Calculations on the Si + Sb system (two neutral atoms in free space) (lowest electronic state found, head-on collision, vs. center-of-mass energy) with scalar-relativistic PBE0 (remark: not checked against measurements) yield a distance of closest approach (at 1 eV) of 1.813 Å, a distance of closest approach (at 3 eV) of 1.732 Å, a distance of closest approach (at 10 eV) of 1.566 Å, a distance of closest approach (at 30 eV) of 1.332 Å, a distance of closest approach (at 100 eV) of 1.036 Å and a distance of closest approach (at 300 eV) of 0.796 Å.
Calculations on the N + Au system (two neutral atoms in free space) (lowest electronic state found, head-on collision, vs. center-of-mass energy) with scalar-relativistic r²SCAN (remark: not checked against measurements) yield a distance of closest approach (at 1 eV) of 1.474 Å, a distance of closest approach (at 3 eV) of 1.408 Å, a distance of closest approach (at 10 eV) of 1.275 Å, a distance of closest approach (at 30 eV) of 1.102 Å, a distance of closest approach (at 100 eV) of 0.878 Å and a distance of closest approach (at 300 eV) of 0.678 Å.